formula & space group & system & theory & result \\
\hline
MgHfO$_3$ & #148 & - & GGA-PBE & lowest optical phonon frequency at Γ (imaginary shown as negative) 124.4 cm-1 \\
CsBaI$_3$ & #221 & - & GGA-PBE & G$_{Hill}$ 4.41 GPa; Young's modulus (Voigt–Reuss–Hill average) 11.69 GPa; elastic stiffness constant C$_{11}$ 27.59 GPa; elastic stiffness constant C$_{12}$ 3.02 GPa; elastic stiffness constant C$_{44}$ 1.84 GPa \\
InAlSb$_2$ & #156 & (0001) plane strained biaxially by +0.5% & GGA-PBEsol & volume 32.1 Å^3/atom \\
MoIr & #164 & - & SevenNet-l3i5 (machine-learned potential) & E$_f$ 0.11 eV per atom \\